r2SCAN+rVV10 gives the ligand transfer F* + Zn(CH3)2 → CH3* + ZnF(CH3), which hands CH3 to a top Hf atom (originally bonded to 5 F and 1 O) on amorphous-phase HfO$_2$, θ(F) = 6.7 nm⁻² (1.19 nm^2 surface supercell) (remark: one patch of a glass that a learned potential made; the surface is metastable, as it has a lower form) a length of the newly formed C-Hf bond in the product of 2.19 Å.